Simulation summary

TlCeSe2 (#166) by hybrid DFT (HSE06) => calculated least direct gap 2.23 eV, calculated band gap with spin-orbit coupling 2.15 eV
Sr2CdS3(101) surface (#62) by r2SCAN+rVV10 => surface energy 0.76 J/m2
Nb3Pd2Se2S4 (R3m) by DFT (r2SCAN) => formation energy -0.91 eV/atom
ordered Mg0.5Hg0.5O (#166) by HSEsol => formation energy -1.59 eV/atom
Ag2MgGeSe4 (#82) by HSEsol => calculated least direct gap 1.53 eV, calculated band gap with spin-orbit coupling 1.47 eV, density 5.20 g/cm³, energy above competing phases 7 meV/atom
HgSe (#62) by rev-vdW-DF2 => density 8.44 g/cm³, energy above competing phases 43 meV/atom; vs lab value: HgSe (sphalerite, F-43m): density 8.25 g/cm³
LaCu7In6O14 (#148) by hybrid DFT (HSE06) => formation energy -1.36 eV/atom
RbSeS (#15) by r2SCAN+rVV10 => volume 31.5 Å³/atom
CuZn2AlS4 (#121), slab: large by RPBE => adsorption energy of CO by RPBE -0.63 eV
ScB2C2 (#55), rich: C by DFT (r2SCAN) => surface energy of the lowest termination of the easiest face where C is richest 1.79 J/m²
Cd3ZnTe4 (P63mc) by r2SCAN+rVV10 => density 5.76 g/cm³, energy above competing phases 8 meV/atom, cohesive energy 2.47 eV/atom
Cu2MgSiTe3S (#8) by a fit to the RPA's screening (on r2SCAN's bands) => inverse range of the screening 1.20 Å⁻¹
Ca8In2O11 (#12) by hybrid DFT (HSE06) => calculated band gap 3.59 eV
MgZr4N5(310) surface (#87) by DFT (r2SCAN) => work function 2.06 eV
PdInSb (#216) by DFT (r2SCAN) => net magnetic moment 0.00 μB/atom
Hf12C8Sb8Te (R-3m) by DFT (r2SCAN) => formation energy -0.72 eV/atom